First-principles data

wz-Al₀.₇₅Sc₀.₂₅N with Hf and compensating vacancies on 6.25% and 2.08% of the cation lattice sites, respectively, (0001) film, -1% biaxial strain, one Al₃₂Sc₁₂Hf₃N₄₈ SQS | DFT-PBEsol (remark: the same calculation in r2SCAN+rVV10 missed its lab check) | ordinary component of the high-frequency dielectric tensor, E ⊥ c 5.41 | high-frequency dielectric constant parallel to the c axis 5.78